Simulation summary

compound & symmetry & case & method & result \\
\hline
Ca$_2$ScSbO$_6$ & No. 11 & - & r2SCAN shifted to the HSE06 gap & long-wavelength index of refraction 1.91; high-frequency relative permittivity 3.66; real part of the complex refractive index at 589 nm 1.95; long-wavelength Δn 0.019; optical birefringence at 589 nm 0.020; ν$_d$ 41 \\
SrPd$_2$Al & No. 166 & - & r2SCAN & Sr 4d partial density of states at the Fermi level per eV per Sr atom 0.37; Pd 4d partial density of states at the Fermi level per eV per Pd atom 0.16; Al 3p partial density of states at the Fermi level per eV per Al atom 0.50 \\
Cd4Al6MoO16 & I-43m & - & r2SCAN & elastic tensor component C$_{11}$ 118 GPa; elastic tensor component C$_{12}$ 79.7 GPa; elastic tensor component C$_{44}$ 48.8 GPa \\
Ba$_2$SrIr$_3$O$_{12}$ & No. 8 & 193Ir Mössbauer effect & r2SCAN & mean IS (vs. metallic Ir) 0.74 mm/s \\
Ba$_2$PrInSe$_5$ & No. 36 & - & r2SCAN+rVV10 & modulus of rigidity 21.5 GPa; Young's modulus of elasticity 54.5 GPa; Poisson's ratio σ 0.27; ρ 5.58 g/cc; bulk modulus of elasticity 38.1 GPa; universal anisotropic index 0.68 \\
barium copper indium selenide BaCuInSe3 & Cmcm & - & r2SCAN+rVV10 shifted to the HSE06 gap & computed absorption onset relative to the band gap 0.10 eV; direct absorption edge (α = 10 μm⁻¹) 2.05 eV; direct absorption coefficient at 589 nm 13 per μm; ideal PCE at 0.5 μm absorber thickness (direct transitions only) 26.3 % \\
KGeF$_3$ & No. 11 & - & r2SCAN+rVV10 & average Bader volume of K 19.4 Å3; average Bader volume of Ge 19.6 Å3; average Bader volume of F 16.2 Å3 \\
Ni$_6$Al$_3$Si & No. 11 & - & r2SCAN & real part of the dielectric function at 633 nm -3.6; imaginary part of the dielectric function at 633 nm 12 \\
Ti$_2$WRh$_9$ & No. 123 & - & r2SCAN & modulus of rigidity 158 GPa; Young's modulus of elasticity 397 GPa; Poisson's ratio σ 0.25; ρ 11.9 g/cc; bulk modulus of elasticity 269 GPa; universal anisotropic index 0.34 \\
La$_2$PdGa$_2$ & No. 12 & - & r2SCAN & N(E$_F$) 0.64 per eV per atom \\
ZrRhPdZn & No. 119 & - & r2SCAN & modulus of rigidity 61.2 GPa; Young's modulus of elasticity 164 GPa; Poisson's ratio σ 0.34; ρ 9.68 g/cc; bulk modulus of elasticity 174 GPa; universal anisotropic index 1.1 \\
ferroelectric perovskite cadmium titanate & No. 33 & - & r2SCAN shifted to the HSE06 gap & refractive index n along [100] at λ = 589 nm 2.42; refractive index n$_b$ at 589 nm 2.44; refractive index n$_c$ at 589 nm 2.41 \\
Fe$_2$Ni$_6$Ga & No. 12 & - & r2SCAN & enthalpy of formation -0.15 eV atom⁻¹ \\
Na$_2$UNbO$_6$ & No. 99 & - & r2SCAN+U & average electron effective mass 4.50 m_0 \\
1:2 ordered perovskite barium nickel niobate & - & - & r2SCAN+U & bulk modulus B$_0$ 150 GPa \\
Hg2NbF6 & P-31m & - & r2SCAN+rVV10 & reflectance (λ = 450 nm) 18 %; reflectance (λ = 550 nm) 8 %; reflectance (λ = 633 nm) 4 %; reflectance (λ = 650 nm) 4 % \\